According to PBE, monoclinic intermetallic TaPt3 (P2_1/m, no. 11) has a formation energy per atom of -0.72 eV atom⁻¹.